Calculated properties

* SiO2(101) (α-cristobalite, 4.9 single silanols/nm²), reaction O-H* + AlBr3 → O-AlBr2* + HBr (first ligand exchange), 1.63 nm² cell: r2SCAN+rVV10 (remark: not checked against measurements) adsorption energy before reaction (negative if bound) -1.70 eV, reaction energy (from the separated reactants to the separated products) -1.30 eV, reaction energy (from the separated reactants to the adsorbed products, before desorption) -1.65 eV, desorption energy of the gaseous product 0.35 eV